Simulation summary

## As4GeSe7 (P-3m1), mobile electrons
r²SCAN + SOC results
remark: The undoped crystal's own electrons and holes change the coefficient by 10 μV/K or more up to 10¹⁸ per cm³ at 600 K and up to 10¹⁹ at 900 K, and the second set's often at heavier doping and lower temperature too. Those values hang on the gap, and on giving electrons and holes the same relaxation time. r2SCAN usually makes a gap too narrow. HSE06 gives these bands a gap of 0.66 eV
(S²σ/τ)_max at room temperature: 14 ×10¹⁰ W/(m K² s)
(S²σ/τ)_max at T = 600 K: 39 ×10¹⁰ W/(m K² s)
(S²σ/τ)_max at T = 900 K: 58 ×10¹⁰ W/(m K² s)

## CuGeIrS4 (Imma), hole carriers
HSE06 + SOC results
(S²σ/τ)_max at room temperature: 13 ×10¹⁰ W/(m K² s)
(S²σ/τ)_max at T = 600 K: 30 ×10¹⁰ W/(m K² s)
(S²σ/τ)_max at T = 900 K: 41 ×10¹⁰ W/(m K² s)

## BaCaAlF7 (P2/c), holes
r²SCAN + SOC results
remark: The holes are so heavy that they may hop rather than move in bands, which the calculation assumes
(S²σ/τ)_max at room temperature: 1.0 ×10¹⁰ W/(m K² s)
(S²σ/τ)_max at T = 600 K: 0.70 ×10¹⁰ W/(m K² s)
(S²σ/τ)_max at T = 900 K: 1.2 ×10¹⁰ W/(m K² s)

## AuCu2S4Sb (I-42m), hole carriers
HSE06 + SOC results
(S²σ/τ)_max at room temperature: 13 ×10¹⁰ W/(m K² s)
(S²σ/τ)_max at T = 600 K: 41 ×10¹⁰ W/(m K² s)
(S²σ/τ)_max at T = 900 K: 73 ×10¹⁰ W/(m K² s)

## Ba3Sc2S6 (I4/mmm), holes
HSE06 + SOC results
peak τ-scaled power factor σS²/τ at 900 K under the constraint abs(S) ≥ 100 μV K⁻¹: 20 ×10¹⁰ W/(m K² s)

## X2 phase O5SiY2, hole carriers
r²SCAN + SOC results
(S²σ/τ)_max at T = 600 K: 14 ×10¹⁰ W/(m K² s)
(S²σ/τ)_max at T = 900 K: 15 ×10¹⁰ W/(m K² s)

## GaH2P3O10·2H2O (P2/c), hole carriers
HSE06 + SOC results
remark: The holes are so heavy that they may hop rather than move in bands, which the calculation assumes
(S²σ/τ)_max at T = 600 K: 8.3 ×10¹⁰ W/(m K² s)
(S²σ/τ)_max at T = 900 K: 8.5 ×10¹⁰ W/(m K² s)

## Lu2O3 (R-3c), holes
HSE06 + SOC results
(S²σ/τ)_max at room temperature: 33 ×10¹⁰ W/(m K² s)
(S²σ/τ)_max at T = 600 K: 38 ×10¹⁰ W/(m K² s)
(S²σ/τ)_max at T = 900 K: 37 ×10¹⁰ W/(m K² s)

## MoAl5 (P6322), electrons
r²SCAN + SOC results
remark: The undoped crystal's own electrons and holes change the coefficient by 10 μV/K or more up to 10²¹ per cm³ at 300 K, up to 10²¹ at 600 K and up to 10²¹ at 900 K, and the second set's often at heavier doping and lower temperature too. Those values hang on the overlap, and on giving electrons and holes the same relaxation time. HSE06 gives these bands no gap
(S²σ/τ)_max at T = 600 K: 0.017 ×10¹⁰ W/(m K² s)
(S²σ/τ)_max at T = 900 K: 0.078 ×10¹⁰ W/(m K² s)

## Cd4ZnTe5 (R3m), electrons
HSE06 + SOC results
(S²σ/τ)_max at room temperature: 1.3 ×10¹⁰ W/(m K² s)
(S²σ/τ)_max at T = 600 K: 3.4 ×10¹⁰ W/(m K² s)
(S²σ/τ)_max at T = 900 K: 5.9 ×10¹⁰ W/(m K² s)

## Ge3Se2Te (P3m1), mobile electrons
r²SCAN + SOC results
remark: The undoped crystal's own electrons and holes change the coefficient by 10 μV/K or more up to 10¹⁸ per cm³ at 600 K and up to 10¹⁹ at 900 K, and the second set's often at heavier doping and lower temperature too. Those values hang on the gap, and on giving electrons and holes the same relaxation time. r2SCAN usually makes a gap too narrow. HSE06 gives these bands a gap of 0.55 eV
(S²σ/τ)_max at T = 600 K: 77 ×10¹⁰ W/(m K² s)
(S²σ/τ)_max at T = 900 K: 150 ×10¹⁰ W/(m K² s)

## type-II clathrate Ge, hole carriers
HSE06 results
peak τ-scaled power factor σS²/τ at room temperature under the constraint abs(S) ≥ 100 μV K⁻¹: 23 ×10¹⁰ W/(m K² s)

## Re4Si7 (Cm), hole carriers
r²SCAN + SOC results
remark: The undoped crystal's own electrons and holes change the coefficient by 10 μV/K or more up to 10¹⁹ per cm³ at 300 K, up to 10²⁰ at 600 K and up to 10²⁰ at 900 K, and the second set's often at heavier doping and lower temperature too. Those values, of which some even have their sign reversed, hang on the overlap, and on giving electrons and holes the same relaxation time. HSE06 gives these bands a gap of 0.25 eV
(S²σ/τ)_max at T = 900 K: 12 ×10¹⁰ W/(m K² s)

## ThSiO4 (P21/c), electrons
HSE06 + SOC results
remark: The electrons are so heavy that they may hop rather than move in bands, which the calculation assumes
(S²σ/τ)_max at room temperature: 6.4 ×10¹⁰ W/(m K² s)
(S²σ/τ)_max at T = 600 K: 7.5 ×10¹⁰ W/(m K² s)
(S²σ/τ)_max at T = 900 K: 7.1 ×10¹⁰ W/(m K² s)

## As4CdGa4Se (R3m), hole carriers
HSE06 + SOC results
(S²σ/τ)_max at room temperature: 5.0 ×10¹⁰ W/(m K² s)
(S²σ/τ)_max at T = 600 K: 18 ×10¹⁰ W/(m K² s)
(S²σ/τ)_max at T = 900 K: 35 ×10¹⁰ W/(m K² s)

## Aurivillius-phase Bi2O9W2 (Pbcn), hole carriers
r²SCAN + SOC results
(S²σ/τ)_max at T = 600 K: 19 ×10¹⁰ W/(m K² s)
(S²σ/τ)_max at T = 900 K: 23 ×10¹⁰ W/(m K² s)

## SrTa4O11 (P6322), electrons
r²SCAN + SOC results
(S²σ/τ)_max at room temperature: 8.8 ×10¹⁰ W/(m K² s)
(S²σ/τ)_max at T = 600 K: 13 ×10¹⁰ W/(m K² s)
(S²σ/τ)_max at T = 900 K: 16 ×10¹⁰ W/(m K² s)

## high-pressure orthorhombic FeP4, hole carriers
HSE06 + SOC results
peak τ-scaled power factor σS²/τ at room temperature under the constraint abs(S) ≥ 100 μV K⁻¹: 12 ×10¹⁰ W/(m K² s)

## SrLaAuS3 (Cmcm), holes
r²SCAN + SOC results
(S²σ/τ)_max at room temperature: 7.3 ×10¹⁰ W/(m K² s)

## B2C2Sr (I4/mcm), hole carriers
HSE06 + SOC results
(S²σ/τ)_max at room temperature: 17 ×10¹⁰ W/(m K² s)
(S²σ/τ)_max at T = 600 K: 58 ×10¹⁰ W/(m K² s)
(S²σ/τ)_max at T = 900 K: 99 ×10¹⁰ W/(m K² s)

## O19Y2Zr8 (P-4m2), mobile electrons
HSE06 + SOC results
(S²σ/τ)_max at room temperature: 2.3 ×10¹⁰ W/(m K² s)
(S²σ/τ)_max at T = 600 K: 5.2 ×10¹⁰ W/(m K² s)
(S²σ/τ)_max at T = 900 K: 9.4 ×10¹⁰ W/(m K² s)

## BiCa2MgSb (Cmc21), mobile electrons
HSE06 + SOC results
peak τ-scaled power factor σS²/τ at 900 K under the constraint abs(S) ≥ 100 μV K⁻¹: 18 ×10¹⁰ W/(m K² s)

## CdO (P3m1), mobile electrons
r²SCAN + SOC results
remark: The undoped crystal's own electrons and holes change the coefficient by 10 μV/K or more up to 10¹⁸ per cm³ at 300 K, up to 10¹⁸ at 600 K and up to 10¹⁹ at 900 K, and the second set's often at heavier doping and lower temperature too. Those values hang on the gap, and on giving electrons and holes the same relaxation time. r2SCAN usually makes a gap too narrow. HSE06 gives these bands a gap of 1.04 eV
peak τ-scaled power factor σS²/τ at 900 K under the constraint abs(S) ≥ 100 μV K⁻¹: 5.0 ×10¹⁰ W/(m K² s)

## H2O7Ti3 (C2/m), hole carriers
r²SCAN + SOC results
remark: The holes are so heavy that they may hop rather than move in bands, which the calculation assumes
(S²σ/τ)_max at room temperature: 7.6 ×10¹⁰ W/(m K² s)